## otherwise clean 2×1 surface of fully strained Si₀.₅Ge₀.₅(001) on Si, in-plane strain −2.0%, reaction SiHCl* → SiH* + Cl* (decomposition of an adsorbed fragment; the group's Cl moves to a surface Si atom that is two bonds from its site) bridging the two atoms of one dimer (Si and Si), in-plane supercell area 2.36 nm²
transition-state theory on RPBE//r²SCAN+rVV10 results
remark: r2SCAN+rVV10 missed its lab check on barriers; may be too high, as neighbouring dimers tilt alike at a saddle; one random arrangement of the alloy
log10 of the rate constant of crossing the barrier in s⁻¹ (400 °C): 8.0
log10 of the rate constant of crossing the barrier in s⁻¹ (600 °C): 9.0
log10 of the rate constant of crossing the barrier in s⁻¹ (800 °C): 9.7
log10 of the rate constant of crossing the barrier in s⁻¹ (1000 °C): 10.2